DFT-r2SCAN run on Al-terminated D022 Al3Ti(001) with a flat, clean surface, primitive surface unit cell finished: top interlayer relaxation Δd_12 (negative = contraction) = -4.5 %
DFT-r2SCAN run on δ-Ni2Si(010) with a flat, clean surface, primitive surface cell finished: top interlayer relaxation Δd_12 (negative = contraction) = -0.6 %
DFT-r2SCAN run on Cu-terminated C2/m CuAl(001) with a flat, clean surface, cut with its top layer 1.33 Å above the next (Al/Cu) layer, primitive surface cell, cell with β = 125° finished: top interlayer relaxation Δd_12 (negative = contraction) = -15.1 %
DFT-r2SCAN run on C11b MoSi2(110) with a flat, clean surface, primitive surface unit cell finished: top interlayer relaxation Δd_12 (negative = contraction) = -1.9 %
DFT-r2SCAN run on CsCl-type OsAl(110) with a flat, clean surface, 102 Å² surface cell (remark: the bare face reconstructs in this cell) finished: top interlayer relaxation Δd_12 (negative = contraction) = 0.8 %
DFT-r2SCAN run on pristine Al-terminated (100) surface of CsCl-type RuAl, primitive surface unit cell finished: top interlayer relaxation Δd_12 (negative = contraction) = -17.9 %
DFT-r2SCAN run on L12 Al3Li(111) with a flat, clean surface, in-plane cell area 111 Å² finished: top interlayer relaxation Δd_12 (negative = contraction) = 1.3 %
DFT-r2SCAN run on fcc iridium (100) with a clean, smooth surface, in-plane cell area 118 Å² finished: top interlayer relaxation Δd_12 (negative = contraction) = -6.1 %
DFT-r2SCAN run on pristine Si-terminated (100) surface of CsCl-type RuSi, primitive surface unit cell finished: top interlayer relaxation Δd_12 (negative = contraction) = 5.4 %
DFT-r2SCAN run on Si-terminated fluorite CoSi2(100) with a flat, clean surface, in-plane cell area 113 Å² (remark: the bare face reconstructs in this cell) finished: top interlayer relaxation Δd_12 (negative = contraction) = 1.6 %
DFT-r2SCAN run on Al-terminated D513 Ni2Al3(0001) with a flat, clean surface, surface termination: first layer 1.44 Å above second layer ((Al)), primitive in-plane cell finished: top interlayer relaxation Δd_12 (negative = contraction) = -2.0 %
DFT-r2SCAN run on clean PtSi(010) surface (MnP-type structure), in-plane cell area 134 Å² finished: top interlayer relaxation Δd_12 (negative = contraction) = -7.2 %
DFT-r2SCAN run on fcc Cu(211) with a flat, clean surface, primitive surface cell finished: top interlayer relaxation Δd_12 (negative = contraction) = -13.1 %
DFT-r2SCAN run on fcc rhodium (100) with a clean, smooth surface, in-plane cell area 116 Å² finished: top interlayer relaxation Δd_12 (negative = contraction) = -4.6 %
DFT-r2SCAN run on Y-terminated D019 Al3Y(10-10) with a flat, clean surface, cut with its top layer 0.24 Å above the next (Al) layer, primitive surface cell finished: top interlayer relaxation Δd_12 (negative = contraction) = -76.7 %
DFT-r2SCAN run on Co-terminated B20 CoSi(111) with a flat, clean surface, surface termination: first layer 0.71 Å above second layer ((Si)), primitive in-plane cell finished: top interlayer relaxation Δd_12 (negative = contraction) = -29.1 %
DFT-r2SCAN run on hcp Ru(11-20) with a flat, clean surface, in-plane cell area 80 Å² finished: top interlayer relaxation Δd_12 (negative = contraction) = -7.1 %
DFT-r2SCAN run on clean HfSi(010) surface (FeB-type structure), primitive surface unit cell finished: top interlayer relaxation Δd_12 (negative = contraction) = -3.4 %
DFT-r2SCAN run on Al-terminated D023 Al3Zr(101) with a flat, clean surface, cut with its top layer 0.49 Å above the next (Al) layer, termination variant 2, primitive surface cell finished: top interlayer relaxation Δd_12 (negative = contraction) = -5.5 %
DFT-r2SCAN run on fluorite AuAl2(110) with a flat, clean surface, primitive surface unit cell (remark: the bare face reconstructs in a wider cell) finished: top interlayer relaxation Δd_12 (negative = contraction) = -1.7 %
DFT-r2SCAN run on pristine Al-terminated (111) surface of CsCl-type IrAl, primitive surface unit cell finished: top interlayer relaxation Δd_12 (negative = contraction) = 1.0 %
DFT-r2SCAN run on bcc Mo(100) with a flat, clean surface, primitive surface cell (remark: the bare face reconstructs in a wider cell) finished: top interlayer relaxation Δd_12 (negative = contraction) = -13.0 %
DFT-r2SCAN run on Ni-terminated fluorite NiSi2(100) with a flat, clean surface, primitive surface unit cell finished: top interlayer relaxation Δd_12 (negative = contraction) = -16.5 %
DFT-r2SCAN run on Si-terminated C54 TiSi2(010) with a flat, clean surface, cut with its top layer 0.72 Å above the next (Ti) layer, 163 Å² surface cell, with a the shortest axis and c the longest (remark: the bare face reconstructs in this cell) finished: top interlayer relaxation Δd_12 (negative = contraction) = -13.3 %